Calculations on the reaction HfCp(NMe2)3 → C11H22HfN3* + H* (by C-H scission; HfCp(NMe2)3 = (cyclopentadienyl)tris(dimethylamido)hafnium) at a full inhibitor layer of hexanethiol (bound by HexSH → C6H13S* + ½ H2; 5.7 per nm²), less one molecule per cell, on bare ruthenium(0001) (lateral cell area: 1.57 nm²) with optB88-vdW//r2SCAN+rVV10 (remark: not checked against measurements; from a constrained structure, not a true saddle) yield an apparent activation energy relative to the separated reactants of 4.11 eV, an energy barrier with respect to the adsorbed state of 5.10 eV and a shift of the transition-state energy by the inhibitor, inhibited less uninhibited surface, each at its best site of 6.28 eV. Calculations on the reaction N-H* + HfI4 → N-HfI3* + HI at a full inhibitor layer of acetylacetone (enol) (bound by Hacac + NH2* → C5H7O2* + NH3; 3.4 per nm²) on amorphous Si3N4 with 4.3×10¹⁴ cm⁻² NH2 and 4.3×10¹⁴ cm⁻² NH (lateral cell area: 1.16 nm²) with HSE06-D3(BJ)//r2SCAN+rVV10 (remark: not checked against measurements; from a constrained structure, not a true saddle; its edge-sharing tetrahedra may be unusually reactive; one patch of a glass that a learned potential made; other bonds change too; the slab has a lower form) yield an apparent activation energy relative to the separated reactants of 3.97 eV, an energy barrier with respect to the adsorbed state of 5.68 eV and a shift of the transition-state energy by the inhibitor, inhibited less uninhibited surface, each at its best site of 5.78 eV. With optB88-vdW//r2SCAN+rVV10, we obtain for the reaction Hf(NMe2)4 → Hf(NMe2)3* + NMe2* (Hf(NMe2)4 = tetrakis(dimethylamido)hafnium) at a full inhibitor layer of bis(dimethylamino)dimethylsilane (bound by SiMe2(NMe2)2 → SiC4H12N* + C2H6N*; 1.3 per nm²) on bare W(110) (1.48 nm² cell) (remark: not checked against measurements; an unconfirmed saddle; the inhibitors move aside, over an unknown barrier) an apparent activation energy relative to the separated reactants of 1.43 eV, an energy barrier with respect to the adsorbed state of 2.35 eV and a shift of the transition-state energy by the inhibitor, inhibited less uninhibited surface, each at its best site of 4.39 eV. With ωB97M-V//r2SCAN+rVV10, we obtain for the reaction O-H* + HfCl4 → O-HfCl3* + HCl at a full inhibitor layer of (dimethylamino)trimethylsilane (bound by SiMe3(NMe2) + H* → SiC3H9* + C2H7N; 0.7 per nm²) on methylated amorphous SiO2 with 2.8 Si-CH3/nm² and 1.4 OH/nm² (model of SiOCH) (lateral cell area: 1.45 nm²) (remark: not checked against measurements; one patch of a glass that a learned potential made; the slab may have a lower form) an apparent activation energy relative to the separated reactants of 0.24 eV, an energy barrier with respect to the adsorbed state of 0.74 eV, a shift of the transition-state energy by the inhibitor, inhibited less uninhibited surface, each at its best site of 0.46 eV, a final-state energy with products adsorbed, relative to reactants at infinite separation of -0.15 eV and a net reaction energy with reactants and products at infinite separation of 0.20 eV. Calculations on the reaction MoO2Cl2 → MoO2Cl* + Cl* on (0001) surface of wurtzite CoO bearing 5.7 bridging OH groups per square nanometre, representing cobalt native oxide (lateral cell area: 1.40 nm²) with r2SCAN+rVV10 (remark: this method missed its lab check on barriers; other bonds change too) yield an apparent activation energy relative to the separated reactants of -2.48 eV. With optB88-vdW//r2SCAN+rVV10, we obtain for the reaction O-H* + Ru(cymene)(chd) → O-Ru(chd)(cymene·H)* (Ru(cymene)(chd) = (1,3-cyclohexadiene)(p-cymene)ruthenium) on amorphous Al2O3 with 7.2 OH per nm² (1.11 nm² cell) (remark: r2SCAN+rVV10 missed its lab check on barriers; a lower path may exist; an approximate top, which may be no true saddle; crowded by its periodic images; one patch of a glass that a learned potential made; the slab has a lower form) an apparent activation energy relative to the separated reactants of 0.42 eV. Calculations on the reaction HfCp2Cl2 → Hf(C5H5)2Cl* + Cl* (HfCp2Cl2 = dichlorobis(cyclopentadienyl)hafnium) on bare platinum(111) (lateral cell area: 1.07 nm²) with optB88-vdW//r2SCAN+rVV10 (remark: r2SCAN+rVV10 missed its lab check on barriers; its electronic state is in doubt; the saddle covers only part of the step; the saddle may be that of another motion) yield an apparent activation energy relative to the separated reactants of -1.02 eV. With PBE0-D3(BJ) on r2SCAN+rVV10 geometries, we obtain for the reaction Si-O + H2O → Si-OH + H-O of one molecule with one Si-O bond in Si36F8O68 model of FSG (SiOF) containing 7 atom % F (minimum encountered when sampling such bonds) (remark: barely checked against measurements; the glass is a bond-switching model; probably about 0.2 eV too low, to judge by coupled cluster on molecules) a reaction barrier measured from the free molecule and the empty glass of 0.55 eV. Calculations on the reaction Hf(NMe2)4 → Hf(NMe2)3* + NMe2* (Hf(NMe2)4 = tetrakis(dimethylamido)hafnium) at a full inhibitor layer of bis(dimethylamino)dimethylsilane (bound by SiMe2(NMe2)2 → SiC4H12N* + C2H6N*; 1.3 per nm²), less one molecule per cell, on clean C54-TiSi2(001) (lateral cell area: 1.57 nm²) with r2SCAN+rVV10 (remark: not checked against measurements; the slab has a lower form) yield an apparent activation energy relative to the separated reactants of -2.68 eV, an energy barrier with respect to the adsorbed state of 0.52 eV, a shift of the transition-state energy by the inhibitor, inhibited less uninhibited surface, each at its best site of 0.14 eV and a final-state energy with products adsorbed, relative to reactants at infinite separation of -3.04 eV. Calculations on the reaction [C5H7O2]* + Ru(EtCp)2 → EtCp* + [C5H7O2]Ru(EtCp)* (Ru(EtCp)2 = bis(ethylcyclopentadienyl)ruthenium) at a full inhibitor layer of acetylacetone (enol) (bound by Hacac + OH* → C5H7O2* + H2O; 3.0 per nm²) on hydroxylated m-ZrO2(-111) surface (4.5 bridging OH/nm²) (lateral cell area: 1.33 nm²) with rev-vdW-DF2//r2SCAN+rVV10 (remark: not checked against measurements; from a constrained structure, not a true saddle) yield an apparent activation energy relative to the separated reactants of 5.54 eV and an energy barrier with respect to the adsorbed state of 6.15 eV. Calculations on the reaction Ru(tmm)(CO)3 → Ru(tmm)(CO)2* + CO (Ru(tmm)(CO)3 = tricarbonyl(trimethylenemethane)ruthenium) at a full inhibitor layer of (dimethylamino)trimethylsilane (bound by SiMe3(NMe2) + H* → SiC3H9* + C2H7N; 2.5 per nm²) on a-HfO2 with an OH site density of 6.7 sites/nm² (lateral cell area: 1.19 nm²) with HSE06-D3(BJ)//r2SCAN+rVV10 (remark: not checked against measurements; a higher saddle may lie on the way; an unconfirmed saddle; one patch of a glass that a learned potential made) yield an apparent activation energy relative to the separated reactants of 2.33 eV, an energy barrier with respect to the adsorbed state of 3.10 eV and a shift of the transition-state energy by the inhibitor, inhibited less uninhibited surface, each at its best site of 1.61 eV. Calculations on the etch step (*Ge)GeCl3 + Cl(g) → *Ge• + GeCl4(g) (Cl• breaking the last Ge-Ge back bond; once the site has reacted with 2 Cl2) on Si0.5Ge0.5(100)-(2×1), with one Cl on each dimer atom (at a site where one Ge atom starts bonded to Cl at 2.17, Cl at 2.17, Cl at 2.18, Ge at 2.57 Å, 1.22 nm² cell) with HSE06-D3(BJ)//r2SCAN+rVV10 (remark: this method missed its lab check on barriers; a lower path may exist; includes the strain of a crowded layer; one random arrangement of the alloy; semilocal DFT tends to lower or remove radicals' barriers; without the halogen atom's spin-orbit coupling) yield an ETS relative to the separated reactants of 0.17 eV. Calculations on the reaction [C4H9S]* + MoO2Cl2 → Cl* + [C4H9S]MoO2Cl at a full inhibitor layer of butanethiol (bound by BuSH + OH* → C4H9S* + H2O; 5.2 per nm²), less one molecule per cell, on a-InGaZnO4 with an OH site density of 6.9 sites/nm² (lateral cell area: 1.16 nm²) with rev-vdW-DF2//r2SCAN+rVV10 (remark: not checked against measurements; an unconfirmed saddle; one patch of a glass that a learned potential made; the slab has a lower form) yield an apparent activation energy relative to the separated reactants of -0.31 eV and an energy barrier with respect to the adsorbed state of 0.11 eV. Calculations on the reaction [C5H7O2]* + Ru(tmm)(CO)3 → [C5H7O2]Ru(tmm)(CO)2* + CO (Ru(tmm)(CO)3 = tricarbonyl(trimethylenemethane)ruthenium) at a full inhibitor layer of acetylacetone (enol) (bound by Hacac + OH* → C5H7O2* + H2O; 2.0 per nm²) on a-TiO2 with an OH site density of 4.1 sites/nm² (lateral cell area: 1.46 nm²) with r2SCAN+rVV10 (remark: not checked against measurements; one patch of a glass that a learned potential made) yield an apparent activation energy relative to the separated reactants of 1.06 eV, an energy barrier with respect to the adsorbed state of 1.90 eV, a final-state energy with products adsorbed, relative to reactants at infinite separation of 0.91 eV and a net reaction energy with reactants and products at infinite separation of 1.11 eV. Calculations on the reaction O-H* + HfCl4 → O-HfCl3* + HCl at a full inhibitor layer of acetic acid (bound by AcOH + OH* → C2H3O2* + H2O; 3.8 per nm²), less one molecule per cell, on disordered RuO2 layer on Ru(0001), with 3.8 OH per nm² (a model of ruthenium's native oxide) (1.57 nm² cell) with optB88-vdW//r2SCAN+rVV10 (remark: not checked against measurements; from a constrained structure, not a true saddle; its electronic state is in doubt; one patch of a glass that a learned potential made; the reference layer relaxed to a lower form; the true top may be higher) yield an apparent activation energy relative to the separated reactants of -1.17 eV, an energy barrier with respect to the adsorbed state of 0.53 eV and a shift of the transition-state energy by the inhibitor, inhibited less uninhibited surface, each at its best site of -0.28 eV. With r2SCAN+rVV10, we obtain for the reaction Si(nPr)(OMe)3 → SiC5H13O2* + CH2O* + H* (in which further bonds part too; Si(nPr)(OMe)3 = trimethoxy(propyl)silane) on bare Mo(110) (1.12 nm² cell) (remark: this method missed its lab check on barriers) an apparent activation energy relative to the separated reactants of -1.59 eV and a maximum barrier from a local minimum on the reaction path of 0.57 eV.